Q: What does a search for surface states (r2SCAN) give for AlSiCN (Pmn21) (face: (1 0 0))?
A: The theoretical total in-gap energy width of surface states is 1.04 eV, the theoretical intrusion of filled surface bands into the bulk gap is 0.59 eV and the theoretical in-gap extent of unoccupied surface states below the bulk CBM is 0.45 eV.

Task: estimate the a search for surface states (r2SCAN) result for SiS$_{2}$O$_{8}$ (P2$_{1}$/c).
Answer: theoretical total in-gap energy width of surface states 0.72 eV, theoretical intrusion of filled surface bands into the bulk gap 0.72 eV and theoretical in-gap extent of unoccupied surface states below the bulk CBM 0.00 eV

Task: estimate the a search for surface states (r2SCAN+rVV10) result for chalcopyrite In$_{0.5}$Al$_{0.5}$As (remark: may differ on a face or cut of like energy).
Answer: theoretical total in-gap energy width of surface states 0.00 eV, theoretical intrusion of filled surface bands into the bulk gap 0.00 eV and theoretical in-gap extent of unoccupied surface states below the bulk CBM 0.00 eV

Task: estimate the a search for surface states (r2SCAN) result for zinc beryllium sulfide (ZnBeS$_{2}$) (Pmn2$_{1}$).
Answer: theoretical total in-gap energy width of surface states 0.04 eV, theoretical intrusion of filled surface bands into the bulk gap 0.00 eV and theoretical in-gap extent of unoccupied surface states below the bulk CBM 0.04 eV

Q: What does a search for surface states (r2SCAN) give for AgGaAl2P2S2 (Pmc21)?
A: The theoretical total in-gap energy width of surface states is 0.04 eV, the theoretical intrusion of filled surface bands into the bulk gap is 0.04 eV and the theoretical in-gap extent of unoccupied surface states below the bulk CBM is 0.00 eV.

Task: estimate the a search for surface states (r2SCAN+rVV10) result for ordered In$_{3}$AsSe$_{2.5}$S$_{0.5}$ (Pmm2) (face: (0 1 0)).
Answer: theoretical total in-gap energy width of surface states 0.09 eV, theoretical intrusion of filled surface bands into the bulk gap 0.00 eV and theoretical in-gap extent of unoccupied surface states below the bulk CBM 0.09 eV

Task: estimate the a search for surface states (r2SCAN+rVV10) result for La3AsSe3 (R3c) (remark: may differ on a face or cut of like energy).
Answer: theoretical total in-gap energy width of surface states 0.00 eV, theoretical intrusion of filled surface bands into the bulk gap 0.00 eV and theoretical in-gap extent of unoccupied surface states below the bulk CBM 0.00 eV

Task: estimate the a search for surface states (r2SCAN) result for barium hafnium tin oxide (Ba$_{2}$HfSnO$_{6}$) (Fm-3m).
Answer: theoretical total in-gap energy width of surface states 2.31 eV, theoretical intrusion of filled surface bands into the bulk gap 0.60 eV and theoretical in-gap extent of unoccupied surface states below the bulk CBM 1.70 eV

Task: estimate the a search for surface states (r2SCAN) result for TlInS2 (C2/c).
Answer: theoretical total in-gap energy width of surface states 0.00 eV, theoretical intrusion of filled surface bands into the bulk gap 0.00 eV and theoretical in-gap extent of unoccupied surface states below the bulk CBM 0.00 eV

Task: estimate the a search for surface states (r2SCAN) result for Mg2Al2GeTe3 (P21) (face: (1 0 0)).
Answer: theoretical total in-gap energy width of surface states 0.04 eV, theoretical intrusion of filled surface bands into the bulk gap 0.00 eV and theoretical in-gap extent of unoccupied surface states below the bulk CBM 0.04 eV

Q: What does a search for surface states (r2SCAN) give for zinc-blende AlP (F-43m)?
A: The theoretical total in-gap energy width of surface states is 0.41 eV, the theoretical intrusion of filled surface bands into the bulk gap is 0.00 eV and the theoretical in-gap extent of unoccupied surface states below the bulk CBM is 0.41 eV.

Q: What does a search for surface states (r2SCAN) give for ordered Mg$_{0.4}$Cd$_{0.2}$Zn$_{0.4}$S (Pm) (remark: may differ on a face or cut of like energy)?
A: The theoretical total in-gap energy width of surface states is 0.24 eV, the theoretical intrusion of filled surface bands into the bulk gap is 0.24 eV and the theoretical in-gap extent of unoccupied surface states below the bulk CBM is 0.00 eV.

Task: estimate the a search for surface states (r2SCAN) result for BeSi$_{4}$O$_{9}$ (C2) (remark: may differ on a face or cut of like energy; a learned potential puts a cut that couldn't be used 0.95 J/m² lower).
Answer: theoretical total in-gap energy width of surface states 4.20 eV, theoretical intrusion of filled surface bands into the bulk gap 2.91 eV and theoretical in-gap extent of unoccupied surface states below the bulk CBM 1.29 eV

Q: What does a search for surface states (r2SCAN) give for celestine (SrSO$_{4}$) (Pnma) (remark: may differ on a face or cut of like energy)?
A: The theoretical total in-gap energy width of surface states is 0.54 eV, the theoretical intrusion of filled surface bands into the bulk gap is 0.32 eV and the theoretical in-gap extent of unoccupied surface states below the bulk CBM is 0.22 eV.

Q: What does a search for surface states (r2SCAN+rVV10) give for magnesium beryllium selenide (MgBeSe$_{2}$) (I-42d) (remark: may differ on a face or cut of like energy)?
A: The theoretical total in-gap energy width of surface states is 0.00 eV, the theoretical intrusion of filled surface bands into the bulk gap is 0.00 eV and the theoretical in-gap extent of unoccupied surface states below the bulk CBM is 0.00 eV.

Task: estimate the a search for surface states (r2SCAN) result for aluminum sulfide (Al$_{2}$S$_{3}$) (R-3c) (face: (0 1 2)).
Answer: theoretical total in-gap energy width of surface states 0.04 eV, theoretical intrusion of filled surface bands into the bulk gap 0.04 eV and theoretical in-gap extent of unoccupied surface states below the bulk CBM 0.00 eV

Task: estimate the a search for surface states (r2SCAN+rVV10) result for HoOCl (P4/nmm) (remark: 4f levels left out).
Answer: theoretical total in-gap energy width of surface states 0.18 eV, theoretical intrusion of filled surface bands into the bulk gap 0.00 eV and theoretical in-gap extent of unoccupied surface states below the bulk CBM 0.18 eV

Q: What does a search for surface states (r2SCAN) give for Mg$_{6}$SbPN$_{2}$ (Fm-3m) (remark: the crystal distorts in a learned potential)?
A: The theoretical total in-gap energy width of surface states is 0.38 eV, the theoretical intrusion of filled surface bands into the bulk gap is 0.00 eV and the theoretical in-gap extent of unoccupied surface states below the bulk CBM is 0.38 eV.

Task: estimate the a search for surface states (r2SCAN+rVV10) result for AlBeMgAgTe$_{4}$ (I-4) (face: (1 0 2)).
Answer: theoretical total in-gap energy width of surface states 0.56 eV, theoretical intrusion of filled surface bands into the bulk gap 0.09 eV and theoretical in-gap extent of unoccupied surface states below the bulk CBM 0.48 eV

Task: estimate the a search for surface states (r2SCAN) result for magnesium hafnium oxide (MgHfO$_{3}$) (R3c) (remark: may differ on a face or cut of like energy).
Answer: theoretical total in-gap energy width of surface states 1.68 eV, theoretical intrusion of filled surface bands into the bulk gap 0.84 eV and theoretical in-gap extent of unoccupied surface states below the bulk CBM 0.84 eV

Task: estimate the a search for surface states (r2SCAN) result for calcium scandium aluminum oxide (CaScAl$_{3}$O$_{7}$) (P-1).
Answer: theoretical total in-gap energy width of surface states 0.52 eV, theoretical intrusion of filled surface bands into the bulk gap 0.52 eV and theoretical in-gap extent of unoccupied surface states below the bulk CBM 0.00 eV

Task: estimate the a search for surface states (r2SCAN+rVV10) result for cadmium beryllium telluride (CdBeTe$_{2}$) (I-42d).
Answer: theoretical total in-gap energy width of surface states 0.00 eV, theoretical intrusion of filled surface bands into the bulk gap 0.00 eV and theoretical in-gap extent of unoccupied surface states below the bulk CBM 0.00 eV

Task: estimate the a search for surface states (r2SCAN) result for ordered In$_{0.5}$Ga$_{0.5}$AlTe$_{3}$ (P1) (face: (1 0 0)) (remark: a learned potential puts a cut that couldn't be used 0.05 J/m² lower).
Answer: theoretical total in-gap energy width of surface states 0.29 eV, theoretical intrusion of filled surface bands into the bulk gap 0.00 eV and theoretical in-gap extent of unoccupied surface states below the bulk CBM 0.29 eV

Q: What does a search for surface states (r2SCAN) give for CrVO4-type InPO$_{4}$ (Cmcm)?
A: The theoretical total in-gap energy width of surface states is 0.18 eV, the theoretical intrusion of filled surface bands into the bulk gap is 0.17 eV and the theoretical in-gap extent of unoccupied surface states below the bulk CBM is 0.02 eV.

Q: What does a search for surface states (r2SCAN) give for CdSiAs$_{2}$ (Pna2$_{1}$) (remark: may differ on a face or cut of like energy)?
A: The theoretical total in-gap energy width of surface states is 0.09 eV, the theoretical intrusion of filled surface bands into the bulk gap is 0.00 eV and the theoretical in-gap extent of unoccupied surface states below the bulk CBM is 0.09 eV.

Q: What does a search for surface states (r2SCAN) give for AlCuSi$_{2}$P$_{4}$ (I-4) (remark: may differ on a face or cut of like energy)?
A: The theoretical total in-gap energy width of surface states is 0.97 eV, the theoretical intrusion of filled surface bands into the bulk gap is 0.29 eV and the theoretical in-gap extent of unoccupied surface states below the bulk CBM is 0.68 eV.

Task: estimate the a search for surface states (r2SCAN+rVV10) result for magnesium indium telluride (MgIn$_{2}$Te$_{4}$) (Pmn2$_{1}$).
Answer: theoretical total in-gap energy width of surface states 0.11 eV, theoretical intrusion of filled surface bands into the bulk gap 0.11 eV and theoretical in-gap extent of unoccupied surface states below the bulk CBM 0.00 eV

Task: estimate the a search for surface states (r2SCAN+rVV10) result for AlBeZnAgTe$_{4}$ (I-4) (remark: may differ on a face or cut of like energy).
Answer: theoretical total in-gap energy width of surface states 0.21 eV, theoretical intrusion of filled surface bands into the bulk gap 0.05 eV and theoretical in-gap extent of unoccupied surface states below the bulk CBM 0.16 eV

Task: estimate the a search for surface states (r2SCAN) result for dolomite-type BaSnB$_{2}$O$_{6}$.
Answer: theoretical total in-gap energy width of surface states 1.16 eV, theoretical intrusion of filled surface bands into the bulk gap 0.71 eV and theoretical in-gap extent of unoccupied surface states below the bulk CBM 0.45 eV

Q: What does a search for surface states (r2SCAN) give for Be3WN4 (P-43m) (remark: may differ on a face or cut of like energy; a learned potential puts a cut that couldn't be used 0.51 J/m² lower)?
A: The theoretical total in-gap energy width of surface states is 1.13 eV, the theoretical intrusion of filled surface bands into the bulk gap is 0.71 eV and the theoretical in-gap extent of unoccupied surface states below the bulk CBM is 0.42 eV.

Q: What does a search for surface states (r2SCAN) give for strontium ruthenium oxide (Sr$_{2}$RuO$_{4}$) (Pbam) (face: (2 0 1))?
A: The theoretical total in-gap energy width of surface states is 0.04 eV, the theoretical intrusion of filled surface bands into the bulk gap is 0.01 eV and the theoretical in-gap extent of unoccupied surface states below the bulk CBM is 0.03 eV.

Task: estimate the a search for surface states (r2SCAN) result for CdCl$_{2}$O$_{8}$ (Pa-3) (remark: may differ on a face or cut of like energy).
Answer: theoretical total in-gap energy width of surface states 0.59 eV, theoretical intrusion of filled surface bands into the bulk gap 0.59 eV and theoretical in-gap extent of unoccupied surface states below the bulk CBM 0.00 eV